First-principles data

- MnCo2Se6 [C2/m], ultrathin sheet, N = 2 layers: HSE06 density of states within about 0.2 eV of the Fermi level 0.278 states/eV per atom, spin polarisation near the Fermi level 11.54 %, largest spin moment on one atom 3.585 μB
- Ta5Mo [P-3m1], (10-10) facet, 4.0 Å thick film: r2SCAN density of states within about 0.2 eV of the Fermi level 1.387 states/eV per atom
- rhodium (Rh) [R-3m], (0001) facet, 6.5 Å thick film: rMS-RPBEl density of states within about 0.2 eV of the Fermi level 1.524 states/eV per atom
- IrRh2Pt [P4/mmm], (110) facet, 5.7 Å thick film: LDA density of states within about 0.2 eV of the Fermi level 1.492 states/eV per atom
- YAl, (001) slab, thickness of about 11 Å, with substitution of the outermost Al by Ga: HISS density of states within about 0.2 eV of the Fermi level 0.579 states/eV per atom
- Hf2Ge [I4/mcm], (100) surface, 6.5 Å film: PBEsol density of states within about 0.2 eV of the Fermi level 0.852 states/eV per atom
- La4SbSe2S [Imma], (110) facet, 9.1 Å thick film: HSE06 density of states within about 0.2 eV of the Fermi level 0.341 states/eV per atom
- Y3Sb2Se [P-3m1], (11-20) facet, 4.2 Å thick film: HSE06 density of states within about 0.2 eV of the Fermi level 0.450 states/eV per atom
- YRh2Ga2, (100) slab, slab thickness of about 8 Å, indexed in the ordered cell, Ga atoms nearest the surface replaced with Al: r2SCAN density of states within about 0.2 eV of the Fermi level 0.472 states/eV per atom
- FePtPdNi [I-4m2]: PBEsol density of states within about 0.2 eV of the Fermi level 0.976 states/eV per atom, mean Fermi velocity 2.789 10⁵ m/s, spin polarisation near the Fermi level -48.35 %, shear modulus (Hill average) 96.44 GPa, Young's modulus (Hill average) 253.0 GPa, elastic constant C11 312.1 GPa
- Ti2PtSi2 [P4/mbm], (100) surface, 12.4 Å film: HSE06 density of states within about 0.2 eV of the Fermi level 0.406 states/eV per atom
- TiPdIn [P63/mmc], (10-10) facet, 4.0 Å thick film: PBEsol density of states within about 0.2 eV of the Fermi level 1.558 states/eV per atom
- Ti2Ta5 [I4/mmm], (100) facet, 6.5 Å thick film: PBEsol density of states within about 0.2 eV of the Fermi level 1.206 states/eV per atom
- YRhPO [P4/nmm], (101) facet, 10.5 Å thick film: r2SCAN density of states within about 0.2 eV of the Fermi level 0.135 states/eV per atom
- Mg3Au2Ag2 [R-3m], (0001) facet, 20.1 Å thick film: HSE06 (remark: doubtful) density of states within about 0.2 eV of the Fermi level 0.228 states/eV per atom
- La2Sc, (110) slab, thickness of about 10 Å, with substitution of the outermost La by Ag: HSE06 density of states within about 0.2 eV of the Fermi level 0.925 states/eV per atom